short-circuited Al(001)/PbTiO3(001)/Al(001) capacitor with a tetragonal P4mm film, N = 16 cation planes, terminations TiO2 (bottom) and PbO (top), Al electrodes, fcc, in-plane lattice set by the film, sharp interfaces, single domain, P toward the top interface
functional: r2SCAN+rVV10
remark: not checked against measurements; carriers spilled into the film in r2SCAN+rVV10, so barriers and fields reflect a pinned band edge, not the interface
Pz(film center)/Pz(bulk): 107 %

a shorted capacitor of polar (Pca21) HfO2 (111) between Ru(0001) electrodes, 6 cation planes thick, hcp Ru strained to fit the film, abrupt single-domain model, polarization counted from cubic fluorite, with 1/2 N added for each outermost cation at its top interface, polarized away from the top interface
functional: r2SCAN+rVV10
remark: not checked against measurements
Pz(film center)/Pz(bulk): 94 %

FE KNbO3 (tetragonal, P4mm, (001) orientation) between the Co-terminated faces of two CoAl(001) electrodes shorted together, 16 cation planes, NbO2/KO terminated (bottom/top), CsCl-type CoAl electrodes strained to the film, abrupt monodomain model, P pointing toward the top interface
functional: r2SCAN+rVV10
remark: not checked against measurements; carriers spilled into the film in r2SCAN+rVV10, so barriers and fields reflect a pinned band edge, not the interface
Pz(film center)/Pz(bulk): 81 %

short-circuited Ru(0001)/wurtzite AlN(0001)/Ru(0001) capacitor, 8 cation planes thick, hcp Ru strained to fit the film, abrupt single-domain model, with 1/3 N added for each outermost cation at its top interface, polarized toward the top interface
functional: r2SCAN+rVV10
remark: not checked against measurements
Pz(film center)/Pz(bulk): 100 %